compound  symmetry  system  theory  result
SrIrSi  P4/nmm, tetragonal  (100) slab, 6.1 Å thick film  hybrid DFT (HSE06)  near-Fermi-level density of states (DOS, window half-width ≈ 0.2 eV) 0.276 states/eV per atom
Ti2MoNi  P4/mmm, tetragonal  (110) slab, 4.4 Å thick film  DFT (LDA)  near-Fermi-level density of states (DOS, window half-width ≈ 0.2 eV) 1.205 states/eV per atom
Y8Ag2Ga  -  film with its surfaces parallel to the (100) planes, slab thickness of about 8 Å, indexed in the ordered cell, Ag atoms nearest the surface replaced with Cd  mBEEF  near-Fermi-level density of states (DOS, window half-width ≈ 0.2 eV) 1.250 states/eV per atom
LiCeSn2  Cmcm  -  DFT-PBEsol  near-Fermi-level density of states (DOS, window half-width ≈ 0.2 eV) 2.455 states/eV per atom; spin polarisation of the electronic states near the Fermi level 84.22 %; largest single-site spin moment (m_max) 0.884 Bohr magnetons
LaPtAuSi2  P4/nmm, tetragonal  (100) slab, 6.5 Å thick film  HISS+SOC  near-Fermi-level density of states (DOS, window half-width ≈ 0.2 eV) 0.388 states/eV per atom
HfMoAs  P-62m, hexagonal  (10-10) slab, 6.1 Å thick film  hybrid DFT (HSE06)  near-Fermi-level density of states (DOS, window half-width ≈ 0.2 eV) 0.492 states/eV per atom
Y6In2C  Fm-3m  -  r2SCAN-L  near-Fermi-level density of states (DOS, window half-width ≈ 0.2 eV) 0.777 states/eV per atom
IrGe4  Ccce, orthorhombic  (001) slab, 8.5 Å thick film  hybrid DFT (HSE06)  near-Fermi-level density of states (DOS, window half-width ≈ 0.2 eV) 0.385 states/eV per atom